Q: What does ωB97X-D3(BJ) give for gaseous BCl2(NiPr2)⁻ (doublet, anion of: dichloro(diisopropylamino)borane) (remark: the ion is at best metastable)?
A: The shortest B-Cl distance (center to ligand) is 1.885 Å, the longest B-Cl distance (center to ligand) is 1.924 Å, the B-N distance is 1.465 Å, the Cl-B-Cl angle is 108 degrees, the smallest Cl-B-N angle is 114 degrees and the largest Cl-B-N angle is 115 degrees.